When Hg1 Mg4 O6 Zn1 (space group P-3m1) is calculated with DFT (PBEsol) (remark: without LO-TO splitting), the highest-frequency Γ mode without LO–TO splitting is 629 cm⁻¹.